transition-state theory on rev-vdW-DF2//r²SCAN+rVV10 run on distorted bare cubic TaN(100) surface, reaction Hf(NO3)4 → HfN2O7* + NO2* + NO3* (in which further bonds part too), at a gas pressure of 10 Pa, in a 1.54 nm² simulation cell (remark: this method missed its lab check on sticking probabilities; a lower, reacted state exists; a structure isn't fully relaxed; an upper limit; its electronic state is in doubt; no saddle was found; the ideal slab's distortion is peculiar to this cell) finished: decadic logarithm of the reaction probability per incident molecule at 250 °C = 0.0
transition-state theory on optB88-vdW//r²SCAN+rVV10 run on clean TiN(100), reaction Mo(cht)(CO)3 → Mo(cht)(CO)2* + CO* (Mo(cht)(CO)3 = tricarbonyl(cycloheptatriene)molybdenum) at a full inhibitor layer of acetylacetone (enol) (bound by Hacac → C5H7O2* + ½ H2; 3.4 per nm²), at a gas pressure of 10 Pa, in a 1.78 nm² simulation cell (remark: not checked against measurements; from a constrained structure, not a true saddle; with estimated vibrations) finished: decadic logarithm of the reaction probability per incident molecule at 250 °C = -42.7
transition-state theory on optB88-vdW//r²SCAN+rVV10 run on clean (110) facet of Mo, reaction MoO2Cl2 → MoOCl2* + O* at a full inhibitor layer of (dimethylamino)dimethyl(octyl)silane (bound by SiMe2(nOct)(NMe2) → SiC12H28N* + ½ H2; 2.6 per nm²), at a gas pressure of 10 Pa, in a 1.54 nm² simulation cell (remark: not checked against measurements; from a constrained structure, not a true saddle; the top may be a constrained point on the way into the layer; with estimated vibrations) finished: decadic logarithm of the reaction probability per incident molecule at 400 °C = -1.3
transition-state theory on optB88-vdW//r²SCAN+rVV10 run on bare W(110), reaction Mo(CO)6 → Mo(CO)5* + CO* at a full inhibitor layer of aniline (bound by aniline → C6H6N* + ½ H2; 2.7 per nm²), less one molecule per cell,, 1.48 nm² cell, gas at 10 Pa (remark: not checked against measurements; an upper limit; with estimated vibrations) finished: decadic logarithm of the reaction probability per incident molecule at 250 °C = 0.0